Computed values

Task: estimate the DFT (r2SCAN) result for Sc2PtGa2 (P4/mbm).
Answer: electrons per atom (filled shells, Sc 3d) 1.8, band centre from the Fermi level (filled shells, Sc 3d) -1.78 eV, electrons per atom (filled shells, Pt 5d) 8.9, band centre from the Fermi level (filled shells, Pt 5d) -3.43 eV, electrons per atom (filled shells, Ga 4s) 1.1 and band centre from the Fermi level (filled shells, Ga 4s) -6.86 eV

Q: What does DFT (r2SCAN) give for tetragonal Zn$_8$Ir$_4$Y (I4/mmm)?
A: The plasma frequency is 4.77 eV, the rms Fermi velocity is 6.76 ×10⁵ m/s, the resistivity times mean free path is 15.7 ×10⁻¹⁶ Ω m², the lowest plasma frequency is 4.04 eV, the highest plasma frequency is 5.09 eV and the resistivity times mean free path along best axis is 14.4 ×10⁻¹⁶ Ω m².

Task: estimate the r2SCAN with spin–orbit coupling result for monoclinic Tl$_3$Fr$_2$F$_5$ (C2/m).
Answer: valence spin splitting 0.00 meV, valence spin splitting coefficient α 0.00 eV Å, conduction spin splitting 0.00 meV and conduction spin splitting coefficient α 0.00 eV Å

Q: What does DFT (r2SCAN) give for Y3PdAl5 (P-62m)?
A: The mean interband ε2 from 800 to 2500 nm is 26.

Task: estimate the DFT (r2SCAN) result for monoclinic Ga$_2$Mg$_3$Ba (C2/m).
Answer: absorption of a small sphere in water (400 to 700 nm) 14 μm²/μm³ and absorption of a small sphere in water (700 to 1350 nm) 5.7 μm²/μm³

Task: estimate the DFT (r2SCAN) result for Ba4Ir3Ag (Pm).
Answer: bulk modulus 44 GPa

Task: estimate the DFT (r2SCAN) result for tetragonal Al$_4$Zn$_3$CuLa$_2$ (P$\bar{4}$m2).
Answer: unscreened plasma energy of free electrons 4.60 eV, least unscreened plasma energy over polarisations 3.99 eV, lowest plasmon 13.21 eV, plasmonic quality −ε1/ε2 at 633 nm 0.01, sunlight absorbed by an opaque piece 41 % and daylight through a 10 nm film 21 %

Task: estimate the r2SCAN+rVV10 result for K2Cu2NpSe4 (C2/m).
Answer: quadrupole coupling size (Cu) 7.60 MHz and highest NQR line (Cu) 4.26 MHz